Computed values

* In3Te2Se2 [C2/m]: r²SCAN+rVV10 nearest neighbours (In–Se) 2.75 Å, nearest neighbours (In–Te) 2.90 Å
* RaCuCmO2(BO3) [P4bm, No. 100]: DFT (r2SCAN) hole mass (in the ab plane) 0.45 m_e
* Fr2PdP [Amm2]: hybrid DFT (HSE06) sizes of the largest moments within atomic spheres (Pd) 0.24 μB, sizes of the largest moments within atomic spheres (P) 0.20 μB
* VFe3Ga [Cmcm, No. 63]: DFT (r2SCAN) shear modulus 59.1 GPa, Young's modulus 156 GPa, Poisson ratio 0.32, density 7.72 g/cm³, hydrostatic bulk modulus 148 GPa, universal anisotropy index 4.7
* Zr2IrSi2 [P4/mbm]: DFT (r2SCAN) mean Bader charge (Zr) 1.47 e, mean Bader charge (Ir) -1.95 e, mean Bader charge (Si) -0.50 e
* Mg2NiF6 [P42/mnm]: hybrid DFT (HSE06) sizes of the largest moments within atomic spheres (Ni) 1.77 μB
* Zn2CrWO6 [P2_1/c, No. 14]: r²SCAN+U elastic constant (C44) 73.5 GPa, elastic constant (C55) 91.1 GPa, elastic constant (C66) 117 GPa, elastic constant (C15) 4.3 GPa, elastic constant (C25) -4.7 GPa, elastic constant (C35) -1.0 GPa
* V3Fe [P4/mmm]: DFT (r2SCAN) width of hyperbolic range 0.00 eV, mean interband ε2 from 800 to 2500 nm 44
* Ba8RhAu2Ga [Cmmm]: DFT (r2SCAN) volume 48.0 Å³/atom
* RbTl2TiBr6 [P-1, No. 2]: r²SCAN+U+rVV10 electron density of states mass 3.1 m_e, effective density of conduction states at 300 K 1.4e+20 per cm³, distance to the next conduction band of its spin 0.02 eV, distance to the conduction bottom of the other spin 0.65 eV, hole mass 2.9 m_e, hole density of states mass 2.0 m_e
* K3Na2TlBr6 [C2/m, No. 12]: r²SCAN+rVV10 shifted to the HSE06 gap refractive index at 589 nm (at 32° from a) 1.78, refractive index at 589 nm (along b) 1.78, refractive index at 589 nm (at 44° from c) 1.80
* ordered Mg0.5Zn1.5Al [C2/c, No. 15]: DFT (r2SCAN) reflectance (450 nm) 86 %, reflectance (550 nm) 79 %, reflectance (633 nm) 81 %, reflectance (650 nm) 81 %
* NaCl-type stannous telluride: hybrid DFT (HSE06) theoretical band gap 0.17 eV; vs experiment: band gap = 0.18 eV (NaCl type, 300 K)
* CaMgCuGa [C2/m]: DFT (r2SCAN) absorption of a small sphere in water (400 to 700 nm) 20 μm²/μm³, absorption of a small sphere in water (700 to 1350 nm) 4.7 μm²/μm³
* Sc4Pt [I4/m, No. 87]: DFT (r2SCAN) sizes of spin moments (with spin-orbit coupling, Sc) 0.20 μB
* Ce6MnSi2S14 [P3, No. 143]: hybrid DFT (HSE06) theoretical band gap 2.30 eV